First-principles data

According to SevenNet-l3i5 (machine-learned potential), the (100) surface of SrCu2Ge2 [I4/mmm] (6.3 Å film) has a surface formation energy of 0.79 J/m^2.
At the DFT-r2SCAN level, the (010) surface of NiSi [Pmmn] (11.4 Å film) shows a surface formation energy of 1.78 J/m^2.
At the PBEsol+D3 level, a (110) slab of CsCl-type RbI [Pm-3m] (thickness t = 12.3 Å) shows a surface formation energy of 0.27 J/m^2.
According to PET-OMAD-S (machine-learned potential), a (11-20) slab of ScAlN<sub>2</sub> [P3m1] (thickness t = 10.0 Å) has a surface formation energy of 1.49 J/m^2.
According to DFT-PBEsol, a (11-20) slab of Ag<sub>2</sub>TaNbO<sub>6</sub> [R-3] (thickness t = 8.2 Å) has a surface formation energy of 1.01 J/m^2.
According to PBEsol+D3(BJ), a (100) slab of Al<sub>3</sub>PAs<sub>2</sub> [I-4m2] (thickness t = 6.0 Å) (remark: doubtful: it includes the strain energy of another functional's geometry) has a surface formation energy of 1.21 J/m^2.
According to DFT-PBE, a (100) slab of LaNiGa<sub>2</sub> [Cmmm] (thickness t = 8.5 Å) has a surface formation energy of 1.14 J/m^2.
At the DFT-PBE level, a (010) slab of CoNiCu [Imm2] (thickness t = 7.0 Å) (remark: doubtful: it includes the strain energy of another functional's geometry) shows a surface formation energy of 2.39 J/m^2.
At the DFT-r2SCAN level, a (11-20) slab of VBGe<sub>2</sub> [P3m1] (thickness t = 7.2 Å) shows a surface formation energy of 0.41 J/m^2.
At the DFT-PBE level, a (100) slab of Ga<sub>3</sub>PAsSb [Imm2] (thickness t = 4.1 Å) shows a surface formation energy of 0.42 J/m^2.
According to vdW-DF-cx, a (100) slab of B<sub>3</sub>NP<sub>2</sub> [Imm2] (thickness t = 6.0 Å) (remark: doubtful: it includes the strain energy of another functional's geometry) has a surface formation energy of 1.67 J/m^2.
According to DFT-PBEsol, a (110) slab of rock-salt ZnO (thickness t = 7.6 Å) has a surface formation energy of 1.65 J/m^2.
According to DFT-PBEsol, a (010) slab of ZrTiSi<sub>2</sub> [Pmc2<sub>1</sub>] (thickness t = 15.5 Å) (remark: doubtful: it includes the strain energy of another functional's geometry) has a surface formation energy of 2.63 J/m^2.
According to DFT-PBEsol, a (100) slab of Ti<sub>2</sub>Mo<sub>2</sub>CN [Imm2] (thickness t = 4.2 Å) has a surface formation energy of 2.13 J/m^2.
According to DFT-PBE, a (111) slab of fcc Sn (thickness t = 10.9 Å) has a surface formation energy of 0.28 J/m^2. Experimentally, Sn (I41/amd) has a mean surface energy of 0.685 J/m² (in Sn vapour, wire stretching).
According to DFT (LDA), a (110) slab of hawleyite (CdS) (thickness t = 8.4 Å) has a surface formation energy of 0.59 J/m^2.